First-principles data

Calculations on NbSrO3 (Pm-3m) (using the SrFeO3 cell parameters) with DFT-PBE (remark: doubtful) yield a density of states within about 0.2 eV of the Fermi level of 0.200 states/eV per atom.

With DFT-PBEsol, we obtain for GdCoNi4 (Cmmm) (+1% uniaxial strain along [100]) a longest distance from Gd to its first shell of neighbours of 3.143 Å and a mean transverse strain of -0.275 %.

With PET-MAD-S 1.6 (machine-learned potential), we obtain for ordered Si0.5Sn0.5 (P63mc) a bulk modulus of 59 GPa.

Calculations on ordered Hf0.25Ti0.75Si0.75Ge0.25 (Pm) (-0.8% isotropic strain within the (010) plane) with DFT-PBEsol yield a longest distance from Hf to its first shell of neighbours of 2.884 Å and a strain normal to the (010) plane of 0.613 %.

Calculations on a sheet of SnPtS4 with HSE06@PBE yield an electron affinity of 4.65 eV.

With PET-OMat-S (machine-learned potential), we obtain for BiPbSbTe4 (I-4m2) (under an applied pressure of 1 GPa) a volume of 35.6 Å³/atom.

With revPBE, we obtain for fcc Ag a density of states within about 0.2 eV of the Fermi level of 0.281 states/eV per atom, a mean Fermi velocity of 13.79 10⁵ m/s, a shear modulus (Hill average) of 24.76 GPa, a Young's modulus (Hill average) of 67.22 GPa, an elastic constant C11 of 96.47 GPa and an elastic constant C12 of 69.67 GPa. When Ag (Fm-3m) is measured, the shear modulus is 27 GPa, the Young's modulus is 79 GPa (polycrystal, 291 K, worked, static or longitudinal vibrations), the C11 is 120 GPa (fcc, single crystal, 298 K) and the C12 is 89.7 GPa (fcc, single crystal, 298 K).

Calculations on WNb3O8 (P2/m) ((001) in-plane biaxial strain of +2%, no out-of-plane cell relaxation) with SCAN yield a density of states within about 0.4 eV of the Fermi level of 0.440 states/eV per atom.

With DFT-HSE06, we obtain for a 2D form of ordered W0.5Mo0.5S2 (biaxial in-plane strain ε = -1%) a calculated band gap of 2.36 eV.

Calculations on cubic Na3SbS4 (+2% uniaxial deformation along [111], cell otherwise fixed) with DFT-PBEsol yield an energy relative to the unstrained cell of 0.311 meV/atom and a uniaxial stress, positive in tension of 0.477 GPa.

Calculations on NiCo5Fe2 (P4/mmm) (+2% uniaxial deformation along [001], cell otherwise fixed) with DFT-PBEsol yield a mean distance to the nearest neighbour of 2.444 Å, a shortest distance from Ni to its first shell of neighbours of 2.444 Å and a longest distance from Ni to its first shell of neighbours of 2.476 Å.

Calculations on Na2MoO4 (Fd-3m) (+1% uniaxial strain along [001], other dimensions held) with LAK yield a calculated band gap of 4.82 eV. As measured, unstrained Na2MoO4 (Fd-3m) has an optical gap of 4.57 eV (absorption edge from [F(R)hv]^2 plot, UV-Vis diffuse reflectance).